Calculated properties

[harmonic transition-state theory on optB88-vdW//rev-vdW-DF2] reaction of adsorbed Si2H6 with adsorbed Br to form adsorbed SiH3SiH2 and adsorbed HBr on the Si-terminated (10-12) facet of TaSi2 (remark: the same calculation in rev-vdW-DF2 missed its lab check on barriers): log10 of the backward rate constant in s⁻¹ (300 °C, per site at unit coverages) = 11.5
[harmonic transition-state theory on rev-vdW-DF2] Mo(HF)(NH)_ads → Mo(NH)_ads + HF_ads on Mo2N(001) (β phase, Mo/N surface termination) (remark: this method missed its lab check on barriers; the program warned about an electronic state): log10 of the backward rate constant in s⁻¹ (300 °C, per site at unit coverages) = 11.0
[harmonic transition-state theory on optB88-vdW//rev-vdW-DF2] reaction H2* → 2 H* on Ru(0001) precovered with 1.3 cymene per nm², 1.59 nm² cell, cymene: p-cymene (remark: the same calculation in rev-vdW-DF2 missed its lab check on clean surfaces' barriers): log10 of the backward rate constant in s⁻¹ (300 °C, per site at unit coverages) = 7.0, log10 of the reaction probability per collision from the gas (300 °C, if the layer doesn't block it) = 0.0
[harmonic transition-state theory on r²SCAN+rVV10//rev-vdW-DF2] formation of C* and N* from surface-bound CN on the (110) facet of Mo with preadsorbed O at an areal density of 10.7 nm⁻², surface cell area 1.12 nm² (remark: the same calculation in rev-vdW-DF2 missed its lab check on clean surfaces' barriers; the layer rearranges into a higher form than its reference, and a lower one may exist; the layer has a lower arrangement that the search missed; the barrier may be far too high, as the path may not begin at the reactant's lowest pose; the surface itself rearranges): log10 of the backward rate constant in s⁻¹ (300 °C, per site at unit coverages) = -9.7